Computed values

## NiGe<sub>4</sub> (nickel germanide) (P3<sub>1</sub>21, #152), under biaxial strain of +2% in the (0001) plane, other dimensions fixed
PBEsol results
density of states within about 0.4 eV of the Fermi level: 0.387 states/eV per atom
energy relative to the unstrained cell: 8.284 meV/atom
mean in-plane stress, positive in tension: 4.113 GPa

## intermetallic Fe<sub>13</sub>Ga<sub>3</sub> (Amm2, #38), at p = 5 GPa
PBEsol results
density of states within about 0.4 eV of the Fermi level: 0.920 states/eV per atom
spin polarisation near the Fermi level: -14.42 %
largest spin moment on one atom: 2.305 μB

## intermetallic Cd<sub>3</sub>Zn<sub>8</sub> (C2/m, #12), constrained to the Au<sub>3</sub>Zn<sub>8</sub> lattice
r²SCAN results
density of states within about 0.4 eV of the Fermi level: 0.287 states/eV per atom

## Ag<sub>2</sub>CuNTe<sub>4</sub> (P-42<sub>1</sub>m, #113)
OFR2 results
density of states within about 0.4 eV of the Fermi level: 0.528 states/eV per atom

## GaSb (gallium antimonide) (Pa-3, #205), under biaxial strain of +1.6% in the (111) plane, other dimensions fixed
PBEsol results
density of states within about 0.4 eV of the Fermi level: 0.210 states/eV per atom
energy relative to the unstrained cell: 4.589 meV/atom
mean in-plane stress, positive in tension: 1.817 GPa

## Y<sub>3</sub>Ni<sub>3</sub>Cd<sub>2</sub>N<sub>2</sub> (yttrium nickel cadmium nitride) (R-3m, #166)
PBEsol results
density of states within about 0.4 eV of the Fermi level: 0.536 states/eV per atom

## SrY<sub>2</sub>S<sub>3</sub> (strontium yttrium sulfide) (P-3m1, #164), P3m1 chemical order, 33% hetero-pairs
HSE06 results
remark: doubtful: a label or description may not fit the structure that was computed
density of states within about 0.4 eV of the Fermi level: 0.291 states/eV per atom

## intermetallic Ta<sub>4</sub>IrAu<sub>3</sub>Al<sub>4</sub> (Amm2, #38), at p = 10 GPa
r²SCAN results
density of states within about 0.4 eV of the Fermi level: 0.475 states/eV per atom

## C<sub>4</sub>N<sub>5</sub>Se<sub>3</sub> (P-1, #2), constrained to the C<sub>4</sub>N<sub>5</sub>S<sub>3</sub> lattice
optPBE-vdW results
density of states within about 0.4 eV of the Fermi level: 0.186 states/eV per atom

## Na<sub>3</sub>Tl<sub>3</sub>Ga<sub>2</sub>N<sub>6</sub> (sodium thallium gallium nitride) (P-6, #174)
r²SCAN results
density of states within about 0.4 eV of the Fermi level: 0.514 states/eV per atom

## Ti8Co4SnSb3 (Cm)
PBEsol results
density of states within about 0.4 eV of the Fermi level: 0.870 states/eV per atom

## Pt<sub>2</sub>PdSe<sub>6</sub> (platinum palladium selenide) (P-31m, #162), P-31m chemical order, 67% hetero-pairs
HSE06+D3(BJ) results
density of states within about 0.4 eV of the Fermi level: 0.194 states/eV per atom

## intermetallic Ca<sub>8</sub>Pd<sub>5</sub>AuZn<sub>2</sub> (Fmm2, #42), Fmm2 chemical order, 17% hetero-pairs
r²SCAN results
density of states within about 0.4 eV of the Fermi level: 0.412 states/eV per atom
energy relative to the Fmm2 order with 33% unlike pairs: -0.956 meV/atom

## CaTi2O4-type Fe<sub>3</sub>O<sub>4</sub>
r²SCAN results
remark: not the ground state
density of states within about 0.4 eV of the Fermi level: 0.330 states/eV per atom
spin polarisation near the Fermi level: -95.14 %
largest spin moment on one atom: 4.043 μB
lab value: Fe3O4 (Fd-3m): ordered moment 3.7 μB (powder, for Fe, 298 K, B (octahedral) site, room temperature uncertain)

## intermetallic Sc<sub>2</sub>Pd<sub>4</sub>ZnIn (C2/m, #12), R-3m ordering
PBEsol results
density of states within about 0.4 eV of the Fermi level: 0.549 states/eV per atom

## Hf<sub>4</sub>CoP (hafnium cobalt phosphide) (P4/mcc, #124), under uniaxial strain of -2.25% in the [001] direction, other dimensions fixed
LAK results
density of states within about 0.4 eV of the Fermi level: 0.835 states/eV per atom

## intermetallic Ta<sub>2</sub>Ni<sub>3</sub>PdAu<sub>2</sub> (Ibam, #72), Ibam chemical order, 50% hetero-pairs
r²SCAN+rVV10 results
density of states within about 0.4 eV of the Fermi level: 0.706 states/eV per atom

## CdCoF<sub>5</sub> (cadmium cobalt fluoride) (Immm, #71), FM state
BLYP+SOC results
density of states within about 0.4 eV of the Fermi level: 0.492 states/eV per atom
largest spin moment on one atom: 2.727 μB
largest orbital moment on one atom, in size: 0.121 μB

## R-phase NiTi (P-3, #147), +1% uniaxial strain parallel to [0001]
PBEsol results
density of states within about 0.4 eV of the Fermi level: 1.175 states/eV per atom
energy relative to the unstrained cell: 0.400 meV/atom
uniaxial stress, positive in tension: 0.964 GPa

## CrTi<sub>5</sub>HfN<sub>7</sub> (chromium titanium hafnium nitride) (R3m, #160)
r²SCAN results
density of states within about 0.4 eV of the Fermi level: 0.362 states/eV per atom
spin polarisation near the Fermi level: -5.15 %
largest spin moment on one atom: 2.376 μB

## Sc6O3N2 (C2/m)
vdW-DF3-opt2 results
density of states within about 0.4 eV of the Fermi level: 0.365 states/eV per atom

## Zr2TeSe (P21/m)
N12 results
density of states within about 0.4 eV of the Fermi level: 0.556 states/eV per atom

## W<sub>3</sub>VS<sub>2</sub>Se<sub>4</sub>Te<sub>2</sub> (P3m1, #156)
HLE17 results
density of states within about 0.4 eV of the Fermi level: 0.205 states/eV per atom
spin polarisation near the Fermi level: 25.54 %
largest spin moment on one atom: 1.667 μB

## EuS<sub>2</sub> (europium sulfide) (P2<sub>1</sub>/c, #14)
r²SCAN+SOC results
density of states within about 0.4 eV of the Fermi level: 1.225 states/eV per atom
largest spin moment on one atom: 6.170 μB
largest orbital moment on one atom, in size: 0.537 μB

## CdSn<sub>2</sub>S<sub>3</sub> (cadmium tin sulfide) (Cmcm, #63)
HSE06 results
density of states within about 0.4 eV of the Fermi level: 0.039 states/eV per atom

## LuCo<sub>3</sub>CuC (lutetium cobalt copper carbide) (P6/mmm, #191), under uniaxial strain of +1.6% in the [0001] direction, other dimensions fixed
r²SCAN results
density of states within about 0.4 eV of the Fermi level: 0.872 states/eV per atom
energy relative to the unstrained cell: 3.177 meV/atom
uniaxial stress, positive in tension: 5.611 GPa

## Ge<sub>3</sub>Nb<sub>3</sub>N<sub>4</sub>O<sub>6</sub> (Amm2, #38)
PBEsol results
density of states within about 0.4 eV of the Fermi level: 0.214 states/eV per atom

## NbIrCuAl (P-43m)
PBEsol results
density of states within about 0.4 eV of the Fermi level: 0.527 states/eV per atom
energy relative to the F-43m order: 97.50 meV/atom

## TaWO<sub>4</sub> (tantalum tungsten oxide) (Pmn2<sub>1</sub>, #31)
r²SCAN results
density of states within about 0.4 eV of the Fermi level: 0.323 states/eV per atom

## NpSi2 (C2/c), +1.5% biaxial strain in the (001) plane
HSE06 results
density of states within about 0.4 eV of the Fermi level: 0.478 states/eV per atom

## intermetallic BaAg<sub>2</sub> (Imma, #74), constrained to the BaZn<sub>2</sub> lattice
rVV10 results
density of states within about 0.4 eV of the Fermi level: 0.455 states/eV per atom

## VNiSi (vanadium nickel silicide) (Pnma, #62), -1.2% uniaxial strain parallel to [001]
PBEsol results
density of states within about 0.4 eV of the Fermi level: 0.805 states/eV per atom
energy relative to the unstrained cell: 1.269 meV/atom
uniaxial stress, positive in tension: -2.861 GPa